compound	symmetry	case	functional	remark	result
BN (boron nitride)	F4̄3m, No. 216	Cl incorporated on the N sublattice, q = +2, defect density 1×10²⁰ cm⁻³, without phonon-carrier scattering	PBEsol (partly with r2SCAN force constants) + T-matrix and Boltzmann transport	the same calculation in r2SCAN missed its lab check on dopants that give free carriers; the defect's scattering is probably a little low; from a small supercell, whose images affect the defect strongly	average rate of phonon scattering by defects at 3 THz 0.11 ns⁻¹; average rate of phonon scattering by defects at 4 THz 0.39 ns⁻¹; average rate of phonon scattering by defects at 6 THz 2.6 ns⁻¹; average rate of phonon scattering by defects at 8 THz 15 ns⁻¹; average rate of phonon scattering by defects at 12 THz 210 ns⁻¹; average rate of phonon scattering by defects at 16 THz 110 ns⁻¹
short-circuited Pt(110)/Pca2_1-Hf₀.₅Zr₀.₅O₂(001)/Pt(110) heterostructure	-	8 cation planes thick, ordered alloy, fcc Pt strained to fit the film, abrupt single-domain model, polarization counted from cubic fluorite, polarized from bottom to top, with one O moved from the film's outermost layer into the electrode at the bottom interface, one per 79 Å², neutral cell, planes counted from the interface that the polarization points away from	r2SCAN+rVV10	not checked against measurements; the electrode is strained by up to 5.7%; an electrode reconstructed; the defect is spread over several sites	out-of-plane polar cation–anion displacement δz in cation plane 2 0.31 Å; out-of-plane polar cation–anion displacement δz in cation plane 3 0.32 Å; out-of-plane polar cation–anion displacement δz in cation plane 4 0.33 Å; out-of-plane polar cation–anion displacement δz in cation plane 5 0.33 Å; out-of-plane polar cation–anion displacement δz in cation plane 6 0.34 Å; out-of-plane polar cation–anion displacement δz in cation plane 7 0.36 Å
amorphous SiO2 with 4.1 OH per nm²	-	C atom (in a molecule with no bond to the surface; bonded to 3 F and C) of intact adsorbed CF3COOH, coverage 0.69 per nm²	HSE06 ΔSCF on r2SCAN+rVV10 geometries	not checked against measurements; one small patch, and a learned potential made the glass; the surface is metastable, as it has a lower form	C 1s binding energy shift relative to C bonded to 3 F and C in gas-phase CF₃COOH -0.86 eV
aqueous conversion of [Mn(C3H4N2)(OH)(H2O)4]⁺ (distorted octahedral, sextet, ligand bound by 1 ring N, protonated at ring N) to [Mn(C3H3N2)(H2O)5]⁺ (octahedral, sextet, ligand bound by 1 ring N)	-	balanced by liquid water; ligand, in any protonation state: imidazole	r2SCAN-D4/SMD//B3LYP-D4 with no outer waters	not checked against measurements	standard Gibbs free energy change at 25 °C 1.4 kJ/mol
a-SiOₓ (x = 1.5, Si₄₄O₆₆ model)	-	reaction Si-Si + NH3 → Si-NH2 + H-Si of one molecule with one Si-Si bond, at one 2.29 Å bond picked as typical, with the attacked Si bonded to 2 O and 2 Si, and the leaving Si to 1 O and 3 Si at angles of 101°, 104° and 110° to the bond, at the transition state	r2SCAN+rVV10	the glass is a bond-switching model; other bonds change too	partial charge of the attacked silicon from Bader analysis 1.99 e; q_Bader(leaving Si) 0.95 e; Bader charge on the N atom of the molecule -1.43 e; transferred-H Bader charge -0.70 e
amorphous phase of In-Ga-Zn-O with 4:2:3 cation stoichiometry	-	O atom (bonded to 2 In, 1 Ga and 1 Zn; 3.21 Å from the defect) at an O vacancy holding one H (charge -1; as H on metal; the missing O was bonded to 3 In; nearest metals In at 1.4 Å, In at 2.1 Å, In at 2.3 Å, Zn at 2.9 Å and Zn at 3.3 Å)	r²SCAN	such values missed their lab check; a learned potential made the glass; it may ionize in a larger cell; metals trap two of the electrons, and in HSE06 such forms are almost never as stable as charge +1	oxygen-17 quadrupolar coupling C_Q 2.53 MHz; quadrupolar asymmetry parameter ηQ 0.78
F on O's site in amorphous In-Ga-Zn oxide (In:Ga:Zn = 2:1:3)	-	at an O site originally bonded to In at 2.05 Å, Zn at 2.16 Å, In at 2.28 Å, In at 2.29 Å, Fermi level at the conduction band minimum, against ½F2 and ½O2	HSE06 (relaxed in HSE06)	a learned potential made the glass; not checked against measurements; one site in one model	E_f (q = +1) -1.36 eV
YNi₂B₂	C2/c, No. 15	r2SCAN-optimized geometry with lattice parameters b < c < a	r2SCAN with spin–orbit coupling + Boltzmann transport with a constant mean free path	the same calculation in r2SCAN missed its lab check; so anisotropic that a polycrystal's value can lie far from the mean	direction-averaged initial slope dρ_H/dB of the ordinary Hall resistivity at 295 K (negative if electron-like) 0.568 ×10⁻¹⁰ m³/C
t-ZrO₂:Sr (P42/nmc) with 6.25% Sr on the cation sublattice and 3.12% charge-compensating V_O on the O sublattice	-	fully relaxed, single Zr₃₀Sr₂O₆₂ SQS	r2SCAN+rVV10	not checked against measurements	arithmetic mean of the Voigt and Reuss bulk moduli 190 GPa; Hill-averaged shear modulus 68 GPa
freestanding (011)-oriented ZrO₂ thin film 8 cation layers thick, cut from the ferroelectric orthorhombic Pca2_1 phase	-	P ∥ c, 2 H₂O(ads) per face, 38 Å² cell	one-shot HSE06 on r2SCAN+rVV10 orbitals and geometries	the same calculation in r2SCAN+rVV10 missed its lab check; includes the effect of the field from its faces' net charge; it may have no barrier to the lower form; rough, as the bare film leaves this phase; only metastable	integral adsorption energy per H₂O, starting from the uncovered film (negative for exothermic uptake) -0.986 eV
cadmium-doped wurtzite ZnO (25% of cation sites)	-	(0001) film, equibiaxial strain -1%, one SQS realization (Zn₃₆Cd₁₂O₄₈), single polarization domain	r2SCAN+rVV10	this method missed its lab check	effective piezoelectric coefficient d33,f of a clamped film along the film normal 6.45 pm/V
CO adsorbed on chlorinated rutile TiO2(110), with 2.6 terminal Cl and 2.6 bridging Cl per nm²	-	coverage 0.87 per nm², intact	ωB97M-V//r2SCAN+rVV10	not checked against measurements; depends on the slab's thickness	adsorption energy (negative if bound) -0.57 eV
Pd (palladium)	Fm3̄m, No. 225	interstitial S diffusion, rate-limiting transition state for 3D diffusion, S adjacent to 4 Pd	r²SCAN	run without spin, though r2SCAN would give the crystal moments	Bader charge on S -0.02 e; S Bader volume 11.8 Å^3
amorphous phase of In-Ga-Zn-O with 2:1:2 cation stoichiometry	-	O atom (bonded to 2 In and 1 Ga at 1.82 to 2.13 Å), undefected host, quenched structure no. 4	LAK on r2SCAN geometries	such values missed their lab check; a learned potential made the glass	oxygen-17 quadrupolar coupling C_Q 4.70 MHz
free-standing HfO₂ slab (parent phase: tetragonal P42/nmc, orientation: (001), cation layers: 6)	-	indexed with a = 3.6 Å, b = 3.6 Å, c = 5.2 Å, coverage of 3 H₂O per 25 Å² on each surface	r2SCAN+rVV10	not checked against measurements; the film left that phase as it relaxed, and what it became depends on the search; some molecules are loosely bound and turn easily; sensitive to the arrangement of H	cation interlayer distance d_1,2, counted from the higher-vacuum-level face 2.668 Å; cation interlayer distance d_2,3, counted from the higher-vacuum-level face 2.654 Å; cation interlayer distance d_3,4, counted from the higher-vacuum-level face 2.654 Å; cation interlayer distance d_4,5, counted from the higher-vacuum-level face 2.654 Å; cation interlayer distance d_5,6, counted from the higher-vacuum-level face 2.667 Å
aqueous cleavage of the Ge-Ge bond of Ge(GeH3)(OH)2-GeH3 (a cluster model of germanium) by HF with HCl	-	associative mechanism, 3 additional explicit waters, preformed etchant complex at 1 mol/L	LC-ωPBE-D3(BJ)/SMD//B3LYP-D4	this method missed its lab check; ωB97M-V's barriers for Ge and SiGe are far above those from measured etch rates	Gibbs free energy barrier at 25 °C (largest rise from the reactants or any preceding minimum) 157.9 kJ/mol; log10 k (Eyring, per bond, k in s⁻¹, 25 °C, 1 M preassociated etchant) -14.9
Zr on W's site beside a vacancy of Se in free-standing monolayer 2H-WSe2	-	-	rev-vdW-DF2	such values missed their lab check	ε(+1/0) − Ev -0.28 eV; Ec − ε(+1/0) 1.88 eV; (+1/0) transition level referenced to vacuum -5.59 eV; ε(0/-1) − Ev 0.48 eV; Ec − ε(0/-1) 1.12 eV; (0/-1) transition level referenced to vacuum -4.84 eV
amorphous InGaZnO4 of low density (5.53 g/cm³)	-	O atom (bonded to 3 Ga at 1.84 to 1.86 Å), defect-free, quenched sample 1	r2SCAN with semicore states	such values missed their lab check; a learned potential made the glass	oxygen-17 quadrupolar coupling C_Q 5.00 MHz
wurtzite gallium(III) nitride	-	interstitial O, N↑ − N↓ equivalent to 1 μB at q = -1 and 0 μB at q = -2, higher-lying local minimum at q = -2	HSE06	one charge is never the lowest (negative U); such energies were too low in their lab check	vertical defect-to-conduction-band transition energy, initial charge -2 1.82 eV; Eem for hole capture at q = -2 (vertical, if radiative) 1.39 eV
HfZrO4	P-1	B on Zr's site, an ordered alloy	HSE06	-	r_min(B–O), charge state q = +3 1.38 Å; off-centre displacement of the B atom at charge +3 1.30 Å; r_min(B–O), charge state q = -1 1.37 Å; off-centre displacement of the B atom at charge -1 1.27 Å
substitutional fluorine impurity on a host site 2.3 Å below the stepped (101̄5) face of ruthenium	-	-	RPBE on rescaled rev-vdW-DF2 geometries	the same calculation in rev-vdW-DF2 missed its lab check on pure metals; metastable, as the impurity lies over 1 eV lower away from the site	incorporation energy of F in place of Ru (F supplied by gaseous HF minus ½ H₂, displaced atom going to crystalline Ru) 4.24 eV; energy of segregation from the corresponding site 3.9 Å deep to this site (negative if favorable) -0.41 eV
decomposition of surface-bound MoCl₅ to surface-bound MoCl₄ and Cl on Mo(110) with 10.7 coadsorbed O atoms per nm²	-	simulation cell of 1.12 nm² in the surface plane	rev-vdW-DF2	this method missed its lab check on clean surfaces' barriers; it may split as it lands; a ligand has nearly left the adsorbed molecule; the layer has a lower arrangement that the search missed; the layer rearranges into a higher form than its reference, and a lower one may exist; further bonds break past the saddle	activation barrier for the back reaction starting from separately adsorbed products 2.34 eV
B3 aluminium arsenide	-	O incorporated on the As sublattice	DD-RSH-CAM	-	r_min(O–Al), charge state q = +1 1.94 Å; off-centre displacement of the O atom at charge +1 0.56 Å; r_min(O–Al), charge state q = 0 1.89 Å; off-centre displacement of the O atom at charge 0 0.64 Å; r_min(O–Al), charge state q = -1 1.84 Å; off-centre displacement of the O atom at charge -1 0.83 Å
decomposition of surface-bound SiCl₂ to surface-bound SiCl and Cl on Rh(111) with 15.9 coadsorbed Si atoms per nm²	-	simulation cell of 1.01 nm² in the surface plane	r2SCAN+rVV10//rev-vdW-DF2	the same calculation in rev-vdW-DF2 missed its lab check on clean surfaces' barriers; the slab's lower magnetic state isn't used	activation energy (Ea) relative to the adsorbed reactant state 0.35 eV; activation barrier for the back reaction starting from separately adsorbed products 0.35 eV; saddle-point energy with respect to the gaseous reactant -1.88 eV; transition-state destabilisation relative to the clean surface, both energies referenced to the gas (positive = less stable) 1.98 eV